Task: estimate the HSE06 hybrid DFT result for Ti2Co (space group I4/mcm) (at the lattice parameters of Zr2Co).
Answer: DOS near E_F (about ±0.2 eV) 0.767 states/eV per atom

Q: What does HSE06 hybrid DFT give for Ta2NbMoP4 (space group P3m1)?
A: The DOS near E_F (about ±0.2 eV) is 0.270 states/eV per atom.

Q: What does rVV10 give for NbMoSSe3 (space group P3m1)?
A: The DOS near E_F (about ±0.2 eV) is 0.496 states/eV per atom, the shear modulus (VRH average) is 25.47 GPa, the Hill-averaged Young's modulus is 65.27 GPa, the elastic modulus C11 is 151.8 GPa, the elastic modulus C12 is 48.29 GPa and the elastic modulus C13 is 13.35 GPa.

Task: estimate the HSE06 hybrid DFT result for HfNi2Si2 (space group I4/mmm) (external pressure of 15 GPa).
Answer: DOS near E_F (about ±0.2 eV) 0.331 states/eV per atom

Q: What does r2SCAN meta-GGA give for CsCl-type PdAl ([110]–[001] shear strain: +2.25%)?
A: The DOS near E_F (about ±0.2 eV) is 0.298 states/eV per atom, the average electron speed at the Fermi level is 10.99 10⁵ m/s, the strain-induced change in total energy is 2.132 meV atom⁻¹ and the shear stress is 2.176 GPa.

Q: What does HSE06 hybrid DFT give for Mn2FeCo (space group Pmm2) (external pressure of 4 GPa)?
A: The DOS near E_F (about ±0.2 eV) is 0.622 states/eV per atom and the average electron speed at the Fermi level is 4.698 10⁵ m/s.

Task: estimate the HSE06 hybrid DFT result for PtPdSi (space group F-43m).
Answer: DOS near E_F (about ±0.2 eV) 0.379 states/eV per atom and average electron speed at the Fermi level 7.505 10⁵ m/s

Q: What does AM05 give for Zr2PdNiCu2In2 (space group P-4m2)?
A: The DOS near E_F (about ±0.2 eV) is 0.413 states/eV per atom.

Q: What does revTPSS give for Sc2S (space group P-3m1)?
A: The DOS near E_F (about ±0.2 eV) is 1.006 states/eV per atom and the average electron speed at the Fermi level is 2.130 10⁵ m/s.

Task: estimate the DFT (PBEsol) result for LaOsSi3 (space group I4mm) (at the lattice parameters of LaFeSi3).
Answer: DOS near E_F (about ±0.2 eV) 0.353 states/eV per atom

Q: What does AM05 give for K3O4Br (space group I4/mmm)?
A: The DOS near E_F (about ±0.2 eV) is 1.616 states/eV per atom.

Q: What does HSE06 hybrid DFT give for LaNiAl4Ge2 (space group R-3m) (+2% biaxial strain in the (0001) plane)?
A: The DOS near E_F (about ±0.2 eV) is 0.185 states/eV per atom, the strain-induced change in total energy is 9.357 meV atom⁻¹ and the ⟨σ_∥⟩ (tension positive) is 3.700 GPa.

Task: estimate the TPSS result for BaPdRhGe2 (space group I-4m2).
Answer: DOS near E_F (about ±0.2 eV) 0.620 states/eV per atom

Q: What does GFN1-xTB (tight binding) give for Ge9C (space group R3m) ([0001] axis strained uniaxially by -1.6%)?
A: The DOS near E_F (about ±0.2 eV) is 0.148 states/eV per atom, the strain-induced change in total energy is 2.156 meV atom⁻¹ and the σ_uniaxial (tensile > 0) is -1.841 GPa.

Task: estimate the HSE06 hybrid DFT result for TiAgGa2 (space group P4/mmm).
Answer: DOS near E_F (about ±0.2 eV) 0.337 states/eV per atom, average electron speed at the Fermi level 6.126 10⁵ m/s, shear modulus (VRH average) 53.88 GPa, Hill-averaged Young's modulus 139.7 GPa, elastic modulus C11 169.8 GPa and elastic modulus C12 92.00 GPa

Q: What does r2SCAN meta-GGA give for Mo2Si3C5 (space group R3m) (under biaxial strain of +2% in the (0001) plane)?
A: The DOS near E_F (about ±0.2 eV) is 0.340 states/eV per atom, the strain-induced change in total energy is 12.26 meV atom⁻¹ and the ⟨σ_∥⟩ (tension positive) is 8.542 GPa.

Task: estimate the BLYP result for SrPdMg (space group P-6m2) (at the lattice parameters of SrPdIn).
Answer: DOS near E_F (about ±0.2 eV) 0.456 states/eV per atom and average electron speed at the Fermi level 6.178 10⁵ m/s

Task: estimate the mBEEF result for Ir2NiSi6 (space group P-3m1) (at the lattice parameters of Co2NiSi6).
Answer: DOS near E_F (about ±0.2 eV) 0.190 states/eV per atom

Task: estimate the HSE06 hybrid DFT result for Au2ZnSnTe4 (space group I-42m) (at the lattice parameters of Ag2ZnSnTe4).
Answer: DOS near E_F (about ±0.2 eV) 0.035 states/eV per atom

Task: estimate the AM05 result for AgCuN2 (space group C2/m).
Answer: DOS near E_F (about ±0.2 eV) 0.528 states/eV per atom and average electron speed at the Fermi level 3.433 10⁵ m/s

Q: What does AM05+SOC give for NbRu2Cu (space group Fm-3m)?
A: The DOS near E_F (about ±0.2 eV) is 1.134 states/eV per atom and the average electron speed at the Fermi level is 3.274 10⁵ m/s.

Task: estimate the OFR2 result for Ta3Al5 (space group Fmm2).
Answer: DOS near E_F (about ±0.2 eV) 0.606 states/eV per atom

Q: What does BEEF-vdW give for TiFe2Pb (space group Fm-3m)?
A: The DOS near E_F (about ±0.2 eV) is 0.407 states/eV per atom, the average electron speed at the Fermi level is 1.397 10⁵ m/s, the shear modulus (VRH average) is 84.12 GPa, the Hill-averaged Young's modulus is 215.4 GPa, the elastic modulus C11 is 272.4 GPa and the elastic modulus C12 is 109.2 GPa.

Q: What does OFR2 give for CoAsS (space group Pmn21) (+3.6% shear strain between [010] and [001])?
A: The DOS near E_F (about ±0.2 eV) is 0.057 states/eV per atom, the strain-induced change in total energy is 7.766 meV atom⁻¹ and the shear stress is 4.758 GPa.